r2SCAN predicts that Cs2ZnSiTe4 [C2, no. 5] has a calculated least direct gap of 2.08 eV.
HSE06 gives the strontium zinc telluride SrZn3Te4 [I-42m, no. 121] a calculated least direct gap of 1.83 eV, a density of 4.86 g/cm³ and an energy above competing phases of 155 meV/atom.